Q: What does r2SCAN+rVV10 give for the Ni(001)/Pca2_1-Hf<sub>0.5</sub>Zr<sub>0.5</sub>O<sub>2</sub>(001)/Ni(001) junction in short circuit (6 cation planes, ordered alloy, fcc Ni strained to fit the film, single-domain abrupt model, P vs cubic fluorite, at the interface the polarization leaves from) (remark: not checked against measurements)?
A: The areal density of contacts between oxygen in the film and nickel in the electrode is 15.1 per nm², the closest O(film)···Ni(electrode) contact is 1.87 angstrom, the mean contact distance d(O_film–Ni_electrode) is 1.96 angstrom, the areal density of contacts between hafnium in the film and nickel in the electrode is 9.5 per nm², the closest Hf(film)···Ni(electrode) contact is 2.75 angstrom and the mean contact distance d(Hf_film–Ni_electrode) is 3.16 angstrom.